Simulation summary

* Hf2S2Se4Zr, 2D form: r2SCAN meta-GGA E_vac − E_VBM 6.12 eV
* MgAs2, (001) film, about 8 Å thick, with Sb for the outermost As: r2SCAN meta-GGA E_vac − E_VBM 4.56 eV
* CdCl6CsTl (11-20) [P312], 13.6 Å thick: DFT (PBEsol) E_vac − E_VBM 7.23 eV
* Cl2KTl (110) [Fm-3m], 8.0 Å thick: HSE06 hybrid DFT E_vac − E_VBM 6.34 eV
* CsRbSbTl (010) [Imm2], 6.2 Å thick: DFT (PBEsol) E_vac − E_VBM 1.45 eV
* CdI2 [P-3m1], 2D form, layer number N = 1: HISS+SOC E_vac − E_VBM 6.95 eV
* AsO5Ta, film with its surfaces parallel to the (100) planes, ≈10-Å-thick layer with the outermost O substituted by Se, indices in the ordered crystal's lattice basis: MS0 E_vac − E_VBM 5.65 eV
* BiScTe3 [R3m], 2D form, thickness of 2 layers: r2SCAN+D3(BJ) (remark: doubtful) E_vac − E_VBM 6.16 eV
* H2Ra2Te, film with its surfaces parallel to the (101) planes, ≈8-Å-thick layer with the outermost H substituted by I, indices in the ordered crystal's lattice basis: HSE06 hybrid DFT E_vac − E_VBM 4.56 eV
* ordered GaTe0.5S0.5, neutral S-on-Te antisite (STe) in a sheet, supercell of 32 atoms: HISS (remark: doubtful) E_vac − E_VBM 6.35 eV
* MoO4Zn [C2/c], 2D form, layer number N = 1: vdW-DF-C09 E_vac − E_VBM 7.72 eV
* ordered Hg0.5Zn0.5Se (100) [Pna21], 14.3 Å thick: PBEsol+D3(BJ) E_vac − E_VBM 5.49 eV
* ordered Rb0.5K1.5NaAs (11-20) [P3m1], 8.0 Å thick: HSE06 hybrid DFT E_vac − E_VBM 2.61 eV
* CdCsInP2 (100) [C2/m], 13.7 Å thick: r2SCAN meta-GGA E_vac − E_VBM 3.70 eV
* ordered ZrSnS3.5Se0.5 [Pm], 2D form, thickness of 2 layers: r2SCAN+D3(BJ) (remark: doubtful) E_vac − E_VBM 6.77 eV
* Bi3InSe6 (110) [Cmc21], 8.9 Å thick: r2SCAN meta-GGA E_vac − E_VBM 5.76 eV
* FeP4Ru (110) [P2/m], 9.7 Å thick: HISS E_vac − E_VBM 5.23 eV
* ClH2Y (11-20) [P6/mmm], 3.8 Å thick: DFT-LDA E_vac − E_VBM 6.03 eV
* ClKMoO5P (100) [P4/nmm], 6.4 Å thick: r2SCAN meta-GGA E_vac − E_VBM 5.27 eV
* AsGaInN (010) [Cm], 5.5 Å thick: r2SCAN+rVV10 E_vac − E_VBM 5.00 eV
* double perovskite La2NiO6Ru (010), 5.6 Å thick: DFT (PBEsol) (remark: doubtful) E_vac − E_VBM 3.98 eV
* ordered ZrS0.5Se1.5 [Pmn21], 2D form, thickness of 2 layers: rVV10 (remark: doubtful) E_vac − E_VBM 5.76 eV
* trirutile NiO6Ta2 (001), 18.0 Å thick: HSE06 hybrid DFT E_vac − E_VBM 8.21 eV
* O2Zr (010) [C2/m], 16.3 Å thick: vdW-DF3-opt1 E_vac − E_VBM 6.66 eV
* ordered Hf0.5Zr0.5SSe [Cm], 2D form, thickness of 2 layers: rev-vdW-DF2 (remark: doubtful) E_vac − E_VBM 6.11 eV
* Mg2CdHgSe4 [P3m1], (11-20) surface, 4.3 Å film: HSE06 hybrid DFT E_vac − E_VBM 6.50 eV
* GaO4V (110) [Cmcm], 9.2 Å thick: HSE03 E_vac − E_VBM 4.89 eV
* Sc2CF2 [R-3m], sheet, 1 layer: vdW-DF2 E_vac − E_VBM 5.31 eV
* ordered KHgAs0.5Sb0.5 (11-20) [P3m1], 7.0 Å thick: r2SCAN meta-GGA E_vac − E_VBM 4.03 eV
* BrO2SrTl (010) [P21/m], 8.7 Å thick: HSE06 hybrid DFT E_vac − E_VBM 6.44 eV
* CdO, film with its surfaces parallel to the (10-10) planes, around 13 Å in thickness: HSE06 hybrid DFT E_vac − E_VBM 6.40 eV
* MgO4S (110) [I41/amd], 9.3 Å thick: HSE06 hybrid DFT E_vac − E_VBM 9.24 eV